First-principles data

Ca₂AuCu₄As₃ [P-4m2]; GGA-PBEsol; mean atomic volume 17.3 Å^3/atom
BaSrMn₂F₁₂ [R-3m]; SevenNet-l3i5 (machine-learned potential); mean atomic volume 13.9 Å^3/atom
W₃Fe₄Ga [Pmmm]; GGA-PBEsol (remark: doubtful); mean atomic volume 12.7 Å^3/atom
TaW₂ [P6₃/mmc]; GGA-PBEsol; mean atomic volume 17.1 Å^3/atom
YFeCrSi₂ [I-4m2]; r²SCAN (remark: doubtful); mean atomic volume 15.8 Å^3/atom
Ta₃Nb₅N₆ [Amm2]; PET-OMat-S (machine-learned potential); mean atomic volume 12.2 Å^3/atom
Bi₂S₂Te [C2/m]; HSE06+D3; mean atomic volume 29.2 Å^3/atom
Hf₄TiZn₅ [P4/mmm]; PET-OMAD-S (machine-learned potential); mean atomic volume 16.9 Å^3/atom